Computed values

At the r2SCAN+rVV10 with HSE06 band edges level, a film of tetragonal Pt3Ge (101) on β-BeO2H2 (101) (remark: this method failed a lab check: a barrier's change between two metals on one substrate) shows a φ_Bn of 3.37 eV and a φ_Bp of 4.23 eV.
According to r²SCAN, Ti4Cu2O (space group Fd-3m) (remark: the magnetic order is undecided) has a magnetization M of 0.32 μ_B/atom.
According to r2SCAN+rVV10, hexagonal BN (0001) on top of rhombohedral AlF3 (10-11) has an ideal work of separation of 0.173 J/m^2, a shortest interfacial contact distance of 2.74 Å and an interface dipole (ID) of -0.161 eV.
According to r²SCAN, orthorhombic intermetallic Ho2Pt3Al9 (space group #63) (remark: 4f moments left out) has a magnetization M of 0.06 μ_B/atom.
According to r2SCAN with HSE06 band edges, an ErSi/Si (110) stack (remark: 4f levels left out) has a φ_Bn of 0.512 eV and a φ_Bp of 0.607 eV. Experimentally, ErSi on Si has a Schottky barrier for electrons of 0.28 eV (film, to inversion layer on p-type Si) and a Schottky barrier for holes of 0.84 eV (p-type substrate).
According to r2SCAN+rVV10 with HSE06 band edges, cubic KCl (100) on a hexagonal MgTe (10-10) substrate has a valence band step from the substrate to the film of -2.90 eV and a conduction band step from the substrate to the film of 0.576 eV.
At the HSE06 + spin-orbit coupling level, InGaAs (43.75% In)/In0.0625Al0.625Ga0.3125As0.8125Sb0.1875 on In0.25Al0.75As(001) shows a conduction band step from the first layer to the second layer of 0.798 eV, a valence band step from the second layer to the first layer of 0.146 eV, a calculated E_g(first layer) of 0.743 eV and a calculated E_g(second layer) of 1.69 eV.
According to r2SCAN+rVV10, fcc Au (100) on top of tetragonal Ta2Se (001) has an ideal work of separation of 0.873 J/m^2, a shortest interfacial contact distance of 2.65 Å and a work function difference (film minus the substrate) of 1.38 eV.
At the r2SCAN+rVV10 level, orthorhombic Sb2S3 (100) on top of cubic C (110) shows an ideal work of separation of 1.48 J/m^2 and a shortest interfacial contact distance of 1.92 Å.
According to r²SCAN, a Nb/InP (110) stack has an interfacial energy per unit area (γ_int) of -0.686 J/m^2.
According to r2SCAN+rVV10, cubic NaBr (100) on top of zinc-blende ZnTe (110) has an ideal work of separation of 0.232 J/m^2, a shortest interfacial contact distance of 2.76 Å and an interface dipole (ID) of -0.738 eV.
According to r2SCAN+rVV10 with HSE06 band edges, cubic LiBr (100) on an orthorhombic Sc2S3 (001) substrate, fit 2 has a valence band step from the substrate to the film of -1.15 eV and a conduction band step from the substrate to the film of 3.05 eV.
According to r2SCAN+rVV10, rhombohedral AlF3 (01-12) on top of rhombohedral InGaZnO4 (11-20) has an ideal work of separation of 0.849 J/m^2, a shortest interfacial contact distance of 1.79 Å and an interface dipole (ID) of 2.30 eV.
At the r2SCAN+rVV10 level, β-Ta2N (10-10) on top of cubic CdF2 (110) shows a shortest interfacial contact distance of 2.10 Å and an interface dipole (ID) of 0.429 eV.
At the r2SCAN+rVV10 with HSE06 band edges level, orthorhombic LaFeO3 (100) on a perovskite YScO3 (100) substrate shows a valence band step from the substrate to the film of 0.846 eV and a conduction band step from the substrate to the film of -1.80 eV.
According to r2SCAN+rVV10, Ta(110) on Al2O3(0001) (corundum structure) (remark: this method failed a lab check: a work of adhesion's change between two substrates) has an ideal work of separation of 1.73 J/m^2, an effective work of adhesion min(W_sep, 2γ_metal) of 1.73 J/m^2 and a contact angle of 113 °.